Computed values

formula, space group, system, expt., method, remark, result
Al2AsN, No. 8, -, -, r2SCAN, -, atomic volume 15 Å3/atom
Hf5C4N(100) surface, No. 12, slab thickness = 4.7 Å, -, r2SCAN, -, E_surf 4.4 J/m^2
orthorhombic AgInSe2, -, -, AgInSe2 (I-42d): formation enthalpy -241.8 kJ/mol, MACE-MPA-0 (machine-learned potential), -, formation energy per atom -0.4 eV atom⁻¹
Cd4Zn4Se7Te, No. 156, -, -, optPBE-vdW, -, formation energy per atom -0.6 eV atom⁻¹
CoPdAu2Sn4(010) surface, No. 12, slab thickness = 8.3 Å, -, HSE06, -, density of states within about 0.2 eV of the Fermi energy 0.475 states/eV per atom
purple plague (AuAl2), -, "Zn atom occupying an Al lattice site, 1 in every 16 substituted", -, PBEsol+D3, -, ΔE_sub 0.4 eV
MoSSe, Pmma, -, -, LDA, doubtful: it includes the strain energy of another functional's geometry, formation energy per atom -0.9 eV atom⁻¹
HgTeO3, No. 2, "Ga atom occupying a Hg lattice site (5-fold site), 1 in every 8 substituted", -, r²SCAN+D3(BJ), -, total magnetic moment per cell 1 μ_B; largest single-site spin moment (m_max) 0.159 μ_B